Formula	Space group	Case	Method	Remark	Result
beta-Si₃N₄	No. 176	Ge-on-N substitution, 3-fold Si-coordinated N site, mean distance 1.73 Å, total magnetic moment 1 μB for q = 0 and 0 μB for q = -1, metastable configuration for q = -1	DD-r2SCAN	one charge is never the lowest (negative U); such values missed their lab check	emission width at 0 K (electron capture at charge 0) 0.60 eV; emission width at 0 K (hole capture at charge -1) 0.60 eV
methylated a-SiO₂ (SiOCH model) with 2.8 Si-CH₃ and 1.4 OH per nm²	-	reaction [C4H12NSi]* + CoCp(CO)2 → [C4H12NSi]Co(C5H5)(CO)* + CO (CoCp(CO)2 = dicarbonyl(cyclopentadienyl)cobalt) at a full inhibitor layer of bis(dimethylamino)dimethylsilane (bound by SiMe2(NMe2)2 + H* → SiC4H12N* + C2H7N; 0.7 per nm²), 1.45 nm² supercell, gas pressure 10 Pa	transition-state theory on rev-vdW-DF2//r2SCAN+rVV10	not checked against measurements; one patch of a glass that a learned potential made; the slab may have a lower form; with estimated vibrations	Arrhenius activation energy of the reaction from the adsorbed state (250 °C) 1.74 eV; log10 of the rate constant of the reaction from the adsorbed state in s⁻¹ (250 °C) -4.5; log10 of the reverse rate constant in s⁻¹ (250 °C) 11.4; log10 of the reaction probability per collision (250 °C) -17.9